When ordered In0.6Al0.4P (R3m) is calculated with PET-OMat-S (machine-learned potential), the formation energy per atom is -0.4 eV per atom.
When Sc3InAl2N6 (C2) (-1% uniaxial strain along [001]) is calculated with PBE0, the theoretical minimum direct energy gap is 3.674 eV.